We ran PBEsol on the (11-20) surface of ScHfSn in P63/mmc and found that its specific surface energy is 1.33 J/m^2.